At the r2SCAN+rVV10 with HSE06 band edges level, α-Ga(100)/orthorhombic silver thiophosphate (010) (remark: this method failed a lab check: a barrier's change between two metals on one substrate) shows an n-type Schottky barrier height of 0.979 eV and a p-type Schottky barrier height of 1.32 eV.

According to r2SCAN+rVV10 with HSE06 band edges, cubic tetrairon nitride (100)/chalcopyrite copper aluminum ditelluride (001) (remark: this method failed a lab check: a barrier's change between two metals on one substrate) has an n-type Schottky barrier height of 1.68 eV and a p-type Schottky barrier height of 0.431 eV.

According to r2SCAN+rVV10 with HSE06 band edges, Fm-3m Ag(111) on Fm-3m K2Se(111) (remark: this method failed a lab check: a barrier's change between two metals on one substrate) has an n-type Schottky barrier height of 0.953 eV and a p-type Schottky barrier height of 2.01 eV.

At the r2SCAN with HSE06 band edges level, Pt2Ge in contact with Ga2AsSb(110) (remark: this method failed a lab check: a barrier's change between two contacts on one III–V crystal; this method failed a lab check: a barrier's change between two nitrides or other such compounds on Si or Ge) shows an n-type Schottky barrier height of 0.195 eV and a p-type Schottky barrier height of 0.217 eV.